Computed values

crystal & case & functional & remark & result \\
\hline
adlayer of tmeda on Al-terminated NiAl(100) & 1.0 nm² cell, tmeda: tetramethylethylenediamine & optB88-vdW//rev-vdW-DF2 & not checked against measurements & ΔE$_{ads}$ per adsorbate (mean, 1.0 nm^-2, negative = exothermic) -1.83 eV; ΔE$_{ads}$ per adsorbate (mean, 2.0 nm^-2, negative = exothermic) -1.35 eV; ΔE$_{ads}$ per adsorbate (mean, 3.0 nm^-2, negative = exothermic) -1.29 eV \\
adlayer of dmbd on Al/Ru-terminated RuAl(110) & 1.77 nm² cell, dmbd: 2,3-dimethylbutadiene & optB88-vdW//rev-vdW-DF2 & not checked against measurements; lies above a mixture of thinner and denser layers in rev-vdW-DF2 & ΔE$_{ads}$ per adsorbate (mean, 2.8 nm^-2, negative = exothermic) -1.32 eV \\
an adlayer of cod on Rh(100) & 1.16 nm² cell, cod: 1,5-cyclooctadiene & rev-vdW-DF2 & not checked against measurements & ΔE$_{ads}$ per adsorbate (mean, 0.9 nm^-2, negative = exothermic) -2.36 eV; ΔE$_{ads}$ per adsorbate (mean, 1.7 nm^-2, negative = exothermic) -2.33 eV; ΔE$_{ads}$ per adsorbate (mean, 3.4 nm^-2, negative = exothermic) -1.82 eV \\
an adlayer of vtms on Al/Cu-terminated θ-CuAl2(101) & 1.41 nm² cell, vtms: vinyltrimethylsilane, SiC5H12 & optB88-vdW//rev-vdW-DF2 & not checked against measurements; the surface itself rearranges; a forced packing, past saturation & ΔE$_{ads}$ per adsorbate (mean, 4.3 nm^-2, negative = exothermic) -0.12 eV \\